UCuKTe₃ [Cmcm, No. 63] by r2SCAN+rVV10 shifted to the HSE06 gap => calculated absorption onset energy minus bandgap 0.42 eV, photon energy at which the direct absorption coefficient reaches 10 μm⁻¹ 2.12 eV, limiting efficiency of a 0.5-micrometre-thick solar cell based on the direct absorption spectrum 17.8 %
ZnNiRhO4 [Imma] by r2SCAN+U => mean Zn Bader volume 10.8 Å3, mean Ni Bader volume 8.3 Å3, mean Rh Bader volume 10.8 Å3, mean O Bader volume 11.1 Å3
InAu₂NiO₆ [C2/c, No. 15] by r2SCAN+U => bulk modulus divided by modulus of rigidity 2.39, P-wave velocity VP 4.91 km s⁻¹, transverse wave speed cT 2.54 km s⁻¹, average elastic wave velocity vm 2.85 km s⁻¹, Debye temp. 372 K, minimal lattice thermal conductivity (k_min) 1.1 W m-1 K-1
Au₅TiSc₄ [P4/mmm, No. 123] by DFT-r2SCAN => elastic tensor component C11 152 GPa, elastic tensor component C12 104 GPa, elastic tensor component C13 105 GPa, elastic tensor component C33 152 GPa, elastic tensor component C44 54.5 GPa, elastic tensor component C66 57.7 GPa
SrCaSn6 [P4/mmm] by DFT-r2SCAN => incompressibility 47 GPa
BaMgSn [P4/nmm] by DFT-r2SCAN => imaginary part of the interband dielectric function at 3 eV 18, imaginary part of the interband dielectric function at 5 eV 4.5
C₁₈H₁₂N₆O₄Zn [C2, No. 5] by r2SCAN+rVV10 => E_form -0.18 eV/atom
In₂ZnAg₂S₅ [Cm, No. 8] by DFT-r2SCAN => elastic tensor component C44 24.3 GPa, elastic tensor component C55 22.1 GPa, elastic tensor component C66 10.6 GPa, elastic tensor component C15 -1.6 GPa, elastic tensor component C25 -3.3 GPa, elastic tensor component C35 6.9 GPa
Ta₈NiSe₈ [Pnma, No. 62] by DFT-HSE06 => calculated band gap Eg 0.00 eV
Rh4Zn2InSn [P4/mmm] by DFT-r2SCAN => rigidity modulus 80.8 GPa, Young's modulus E 212 GPa, Poisson's coefficient ν 0.31, density 10.8 g/cc, bulk modulus 187 GPa, AU 0.15
CuYFr₂Br₆ [Fm-3m, No. 225] by r2SCAN + SOC => r2SCAN gap with SOC 2.62 eV
C₂H₆MnO₆ [P2₁/c, No. 14] by r2SCAN+U+rVV10 => electron DOS mass mde 5.8 m₀, NC (300 K) 3.5e+20 per cm³, energy separation to the next conduction band of the same spin 0.05 eV, hole density-of-states effective mass 24 m₀, effective density of states in the valence band at 300 K 3e+21 per cm³, energy separation to the next valence band of the same spin 0.00 eV
MnInGaS4 [R3m] by r2SCAN+rVV10 (remark: metallic, and in good metals electrons carry most of the heat) => bulk modulus divided by modulus of rigidity 2.31, P-wave velocity VP 4.33 km s⁻¹, transverse wave speed cT 2.27 km s⁻¹, average elastic wave velocity vm 2.54 km s⁻¹, Debye temp. 271 K, minimal lattice thermal conductivity (k_min) 0.64 W m-1 K-1
Bi₂Sc₄O [I4/mmm, No. 139] by DFT-r2SCAN => DOS at the Fermi level 0.52 per eV per atom
Nb₃NpRb₂O₁₂ [R-3m, No. 166] by DFT-r2SCAN => effective hole mass parallel to the ab plane 4.0 m₀, effective hole mass along the crystallographic c axis 1.9 m₀
CuRhZr₂ [Amm2, No. 38] by DFT-r2SCAN => spectral width of the indefinite-permittivity range 0.00 eV, mean interband ε″ (800–2500 nm) 49
RuCo₂La₆ [C2/m, No. 12] by DFT-r2SCAN => R(450 nm) 58 %, R(550 nm) 57 %, R(633 nm) 56 %, R(650 nm) 56 %
Sn₂Ni₄Y [I4/mcm, No. 140] by DFT-r2SCAN => electric field gradient Vzz at Sn 10.4 ×10²¹ V/m², Sn quadrupolar asymmetry parameter ηQ 0.31
InAg₂La [P6₃/mmc, No. 194] by DFT-r2SCAN => La 5d PDOS at EF (states/eV/La atom) 1.38, La 4f PDOS at EF (states/eV/La atom) 0.11, Ag 4d PDOS at EF (states/eV/Ag atom) 0.065, In 5s PDOS at EF (states/eV/In atom) 0.028, In 5p PDOS at EF (states/eV/In atom) 0.74
AuBaH₂ [P2₁/c, No. 14] by DFT-r2SCAN => E_form -0.54 eV/atom
CuSeS [Pmn21] by DFT-r2SCAN => mean Cu Bader volume 11.5 Å3, mean Se Bader volume 22.0 Å3, mean S Bader volume 20.3 Å3
C18H14N2O2S2 [P21/c] by r2SCAN+rVV10 => electron occupation of the 2p subshell per carbon atom 2.7, C 2p-band center vs. VBM (occupied states) -5.70 eV, electron occupation of the 1s subshell per hydrogen atom 0.7, H 1s-band center vs. VBM (occupied states) -6.29 eV, electron occupation of the 2p subshell per oxygen atom 4.1, O 2p-band center vs. VBM (occupied states) -5.28 eV
SnHfMg₂ [P4/mmm, No. 123] by DFT-r2SCAN => imaginary part of the interband dielectric function at 3 eV 14, imaginary part of the interband dielectric function at 5 eV 9.4
sodium hexahydroxyplatinate [P-3, No. 147] by r2SCAN+rVV10 => elastic tensor component C11 73.5 GPa, elastic tensor component C12 25.3 GPa, elastic tensor component C13 23.1 GPa, elastic tensor component C33 60.3 GPa, elastic tensor component C44 24.1 GPa, elastic tensor component C14 0.7 GPa